First-principles data

## Si(001)-(2×1):H, reaction GeH2(g) + H* → GeH3* (insertion in a surface bond) at a surface Si atom, 2.36 nm² cell
transition-state theory on r²SCAN+rVV10 results
remark: not checked against measurements
log10 k_ads→TS (k in s⁻¹) at 400 °C: 12.2